When Ga2Al3P2Bi3 (R3m) is calculated with r2SCAN meta-GGA, the density is 5.597 g/cm³, the mean distance to the nearest neighbour is 2.518 Å, the lattice constant a is 4.227 Å, the lattice constant c is 52.30 Å and the mean distance from the Bi site to its 4 nearest neighbours is 2.681 Å. We ran M11-L on Cd5S3Te2 (I-4m2) (uniaxial [001] strain of -2.25%) and found that its calculated smallest direct gap is 1.246 eV. When ZrTiCu4In2 (P4/mmm) is calculated with DFT-LDA, the calculated band gap is 0.00 eV. When AgAlO2 (P6_3/mmc) (uniaxial [0001] strain of +2%) is calculated with r2SCAN meta-GGA, the mean transverse strain is -0.290 %. We ran GGA-PBEsol on MoAlSi (Fdd2) (fixed TaAlSi cell) and found that its density of states within about 0.2 eV of the Fermi level is 0.714 states/eV per atom, its Drude plasma energy (mean over directions) is 3.284 eV and its resistivity times mean free path, ρλ (mean over directions) is 14.99 10⁻¹⁶ Ω m². When Rb4HClBr2 (P2/m) (uniaxial [001] strain of -1%) is calculated with DD-r2SCANH, the calculated band gap is 6.46 eV. We ran DD-RSH-CAM on wurtzite-kesterite Cu2ZnSiS4 (under uniaxial strain of +2% in the [100] direction, other dimensions fixed) and found that its calculated smallest direct gap is 3.568 eV. In experiments on unstrained Cu2ZnSiS4 (wurtz-stannite, Pmn21), the smallest direct gap is 3.32 eV (300 K). When AgCuHgGeS4 (I-4) is calculated with r2SCAN meta-GGA, the formation energy is -0.35 eV/atom. We ran PET-OMAD-S (machine-learned potential) on Mg3Ir2RhSn3 (P-62m) and found that its volume is 17.5 Å³/atom. When orthorhombic perovskite BaTiO3 (+4.5% [010]/[001] shear strain) is calculated with r2SCAN meta-GGA (remark: doubtful: the cell may not be fully relaxed), the mean distance to the nearest neighbour is 2.069 Å and the shortest distance from Ba to its first shell of neighbours is 2.786 Å. We ran HSE06 hybrid DFT on Na3In3SeS5 (P31m) (pressurized to 1 GPa) (remark: without LO-TO splitting) and found that its highest zone-center phonon is 289 cm-1. We ran PET-OMat-S (machine-learned potential) on In2GaAlN4 (P-42m) (-1% (001) biaxial strain) and found that its energy relative to the unstrained cell is 1.735 meV/atom and its mean in-plane stress, positive in tension is -2.075 GPa. We ran GGA-PBEsol on BaCuSn2Ge (I4mm) and found that its formation energy is -0.44 eV/atom. When Al5P2Sb2As (P1) is calculated with PET-MAD-S 1.6 (machine-learned potential), the shear modulus (Hill average) is 37.12 GPa, the Young's modulus (Hill average) is 93.23 GPa, the highest zone-centre vibration of the computed cell is 399.8 cm⁻¹, the energy of mixing from Al5P2As3 and Al5P2Sb3 in the C2 structure is 12.30 meV/atom, the Poisson's ratio (Hill average) is 0.256 and the Vickers hardness (empirical estimate) is 5.606 GPa. When NaIn2I3 (Immm) ((010) plane strained biaxially by -4.5%, remaining dimensions unchanged) is calculated with r2SCAN meta-GGA, the mean distance to the nearest neighbour is 3.188 Å, the shortest distance from Na to its first shell of neighbours is 3.086 Å and the longest distance from Na to its first shell of neighbours is 3.425 Å. We ran GGA-PBEsol on MgBi4O8 (P-1) ((001) plane strained biaxially by +2%, remaining dimensions unchanged) and found that its calculated smallest direct gap is 0.778 eV.